Simulation summary

- skippenite (Bi2Se2Te), sheared by +3.6% between the [1-100] and [11-20] axes: r2SCAN+rVV10 energy relative to the unstrained cell 3.435 meV/atom, shear stress 0.990 GPa
- KZn2AlO4 in I-42m: LC-ωPBE calculated smallest direct gap 9.363 eV
- TaNi2Al3 in P4/mmm: PET-OMat-S (machine-learned potential) volume 13.6 Å³/atom
- La2Ag2SiZn in P3m1, cell parameters taken from La2Ag2SiSn: PBEsol density of states within about 0.2 eV of the Fermi level 1.022 states/eV per atom, Drude plasma energy (mean over directions) 3.233 eV, Drude plasma energy (in the basal plane) 2.931 eV, Drude plasma energy (along c) 3.765 eV, resistivity times mean free path, ρλ (mean over directions) 16.58 10⁻¹⁶ Ω m², resistivity times mean free path, ρλ (in the basal plane) 21.16 10⁻¹⁶ Ω m²
- α′-Ag3In, uniaxially strained by -0.5% along [111]: WC calculated band gap 0.00 eV
- Hg3S2Te in I-4m2: PBEsol shear modulus (Hill average) 13.33 GPa, Young's modulus (Hill average) 36.87 GPa, elastic constant C11 80.20 GPa, elastic constant C12 32.90 GPa, elastic constant C13 46.79 GPa, elastic constant C33 60.80 GPa
- Ca2MgNSb in P4/mmm: LDA elastic constant C44 71.10 GPa, Poisson's ratio (Hill average) 0.177, longitudinal speed of sound in a polycrystal 6.205 km/s, transverse speed of sound in a polycrystal 3.888 km/s, elastic Debye temperature 472.3 K
- Ca2P in Pnnm, on the lattice of Sr2P: HSE06 density of states within about 0.2 eV of the Fermi level 0.681 states/eV per atom
- GePTe3 in R-3, +3% biaxial strain in the (0001) plane, other dimensions held: r2SCAN+D3(BJ) (remark: doubtful: it relaxed to a cell whose proportions differ from the given one's by over 8%) energy relative to the unstrained cell 10.61 meV/atom, mean in-plane stress, positive in tension 1.626 GPa
- TaIrGa5 in P4/mmm: PET-OMat-S (machine-learned potential) volume 16.9 Å³/atom
- FrAuS in Cmcm: rMS-RPBEl formation energy -0.74 eV/atom
- NbRu5Si4 in P4/mmm: LDA (remark: doubtful: it includes the strain energy of another functional's geometry) formation energy -0.62 eV/atom